DFT results

formula	symmetry	case	method	remark	result
Cu6SnWSe8	F-43m	Sn on Cu's site	r2SCAN with HSE06 band edges	further charges may be stable	(+1/0) CTL above the VBM 1.03 eV; donor ionization energy (+1/0) 0.02 eV
Mo0.75V2.25Ge	Pm-3n	random alloy	r2SCAN	-	E$_{form}$ -0.37 eV per atom
Ba$_2$Sc$_2$Bi$_2$S	I4/mmm, #139	(101) facet, half a plane of ScS termination above Ba	r2SCAN+rVV10	-	directionally averaged tensile surface stress 0.7 N/m
In3AlSb4	P-43m	(100) surface, ending in half a plane of In over 2 Sb	r2SCAN+rVV10	-	shift of the outer In atoms toward the vacuum, relative to the slab midplane -1.40 angstrom
TiGeVO6	P42nm	(100) surface, ending in 3 O over TiGeV	r2SCAN+U	-	m$_{loc}$ of the uppermost V sites 0.74 μ_B
InS	Pnnm	S vacancy	r2SCAN with HSE06 band edges	-	emission FWHM at 300 K for electron capture in charge state +1 0.49 eV
monoclinic ZrO2	P21/c	Ti on Zr's site next to a vacancy of O	r2SCAN	-	E(d = 4.91 Å) − E(nearest pair) for q = +2 (lowest found) 0.39 eV; E(d = 5.02 Å) − E(nearest pair) for q = +2 (lowest found) 0.44 eV
ScInS$_2$	R-3m, #166	Sc self-interstitial	r2SCAN with HSE06 band edges	further charges may be stable	ZPL (e⁻ capture at q = +3) 0.53 eV; reorganisation energy λ for electron capture by a centre of charge +3 0.44 eV; ⟨ħω⟩ (e⁻ capture, initial q = +3) 14 meV; lower-bound estimate of the Huang–Rhys parameter S for electron trapping in charge state +3 32.6; classical barrier for nonradiative electron capture in the +3 charge state 0.00 eV
Sc$_3$Al	P6$_3$/mmc, #194	Al_Sc + Sc_Al antisite pair, charge: 0	r2SCAN	-	energy cost of swapping two nearby atoms 1.49 eV
SrCa3Ge2	Pmc21	self-trapped electron	r2SCAN	no self-trapped carrier was found	E$_{ST}$ 0.00 eV
ZnAl$_{10}$O$_{16}$	R3m, #160	(11-20) facet, half a plane of Al$_4$O$_8$ termination above ZnAl$_6$O$_8$	r2SCAN	-	surface energy σ 1.90 J m-2
AgAlSeS	Cc, #9	F atom occupying a Se lattice site	HSE06	-	(+1/-1) CTL above the VBM 2.07 eV; (+1/-1) CTL below the CBM 0.61 eV
wurtzite AlAs	P63mc	Mg on Al's site	DD-RSH-CAM	-	acceptor ionization energy (0/-1) 0.09 eV; (0/-1) CTL below the CBM 2.44 eV
magnesium orthotellurate (Mg$_3$TeO$_6$)	R-3, #148	O monovacancy, site 18f at 0.03 0.2 0.4	r2SCAN with HSE06 band edges	further charges may be stable	(+2/+1) CTL above the VBM 2.29 eV; (+2/+1) CTL below the CBM 2.81 eV; (+1/0) CTL above the VBM 2.58 eV; donor ionization energy (+1/0) 2.52 eV
Cu5As2	Ibam	(010) surface, ending in Cu over Cu and As	r2SCAN	-	vacuum work function 4.60 eV
bixbyite diindium trioxide	-	C atom occupying an O lattice site neighboring a Ga atom occupying an In lattice site	HSE06	C_O–Ga_In(+6) may not be converged	(+6/+4) CTL above the VBM 1.57 eV; (+6/+4) CTL below the CBM 1.03 eV
ordered In$_{0.125}$Ga$_{0.875}$N	Cm, #8	(001) facet, Ga$_2$N$_2$ termination above InGaN$_2$, from the bulk band edges	HSE06	-	ionization energy 6.67 eV
Ag$_2$Cu$_2$TeO$_6$	C2/m, #12	(010) facet, AgCuO$_2$ termination above TeO$_2$	r2SCAN	-	m$_{loc}$ of the uppermost Cu sites 0.51 μ_B
K$_2$AuP	Cmcm, #63	Mn atom occupying an Au lattice site	HSE06	-	(+1/0) CTL above the VBM 0.80 eV; donor ionization energy (+1/0) 0.69 eV
IrSiSe	P2$_1$/c, #14	(100) facet, Se termination above Ir, from the bulk band edges	r2SCAN	-	EA 4.39 eV
C15 CaNi$_2$	Fd-3m, #227	(111) facet, Ni termination above Ca and, on the other side, Ca termination above 3 Ni	r2SCAN	-	surface energy γ̄ (mean of top and bottom surfaces) 1.21 J m-2; mean tensile surface stress averaged over in-plane directions 2.5 N/m
ordered ZnTe$_{0.25}$Se$_{0.75}$	P-43m, #215	Fe atom occupying a Zn lattice site, in the growth that favours it most	r2SCAN+rVV10 with HSE06 band edges	-	energy of defect formation with the Fermi level at the gap centre 0.37 eV
SrInTaO5	C2/c	(10-2) surface, ending in O over O and SrInTaO, from the bulk band edges	HSE06	-	ionization energy 6.58 eV
Ca3Mo2O7	Cc	-	r2SCAN+U	-	E$_{form}$ -2.74 eV per atom
monoclinic GeP	C2/m	Ge vacancy, site 4i at 0.25 0 0.71, in the growth that favours it most	r2SCAN+rVV10 with HSE06 band edges	further charges may be stable	E$_{form}$ at the VBM (q = -1) 1.60 eV; E$_{form}$ at the VBM (q = -2) 2.32 eV
Rh$_3$Ga$_5$	P-1, #2	(001) facet, Ga termination above Rh	r2SCAN	-	surface energy σ 1.56 J m-2
Sr$_3$Ga$_4$	Immm, #71	(013) facet, Sr termination above Ga	r2SCAN	-	shift of the outer Sr atoms toward the vacuum, relative to the slab midplane -0.18 angstrom
Cu$_3$Mo$_2$O$_9$	P-1, #2	(121) facet, half a plane of O termination above Cu	r2SCAN	-	surface energy σ 0.51 J m-2
MnBe2	P63/mmc	(0001) surface, ending in 3 Be over Mn and, on the other side, ending in Mn over Be	r2SCAN	-	surface energy γ̄ (mean of top and bottom surfaces) 2.62 J m-2; mean tensile surface stress averaged over in-plane directions 0.6 N/m
CaTi2O4-type magnesium aluminium oxide	-	O monovacancy, site 8f at 0 0.27 0.61, in the growth that favours it most	r2SCAN with HSE06 band edges	further charges may be stable	E$_{form}$ at the VBM (q = +2) -5.78 eV; E$_{form}$ at the VBM (q = +1) -2.23 eV; E$_{form}$ at the VBM (q = 0) 1.83 eV
lithium caesium sulphate (CsLiSO$_4$)	Pnma, #62	-	r2SCAN with HSE06 band edges	only lower bounds; The perfect crystal gains by a distortion that a defect or a carrier set off in another calculation, so it is probably unstable at 0 K, and these numbers are for the undistorted form	n-type doping limit below the CBM 1.95 eV
monoclinic hafnium(IV) oxide	P2$_1$/c, #14	Ti atom occupying a Hf lattice site neighboring interstitial N	HSE06	Ti_Hf–N_i(-3) can rearrange into a lower defect; a lower state of Ti_Hf–N_i(-4) may be missing; Ti_Hf–N_i can rearrange into a lower defect	(-3/-4) CTL above the VBM 4.69 eV; (-3/-4) CTL below the CBM 1.00 eV